DFT results

Sr4PS2Cl [I4/mmm, #139] / r²SCAN+rVV10 / effective mass of electrons: 0.41 m₀